Computed values

Calculations on MoTiC2 (P4/mmm) with PBEsol yield a bulk modulus K of 319 GPa.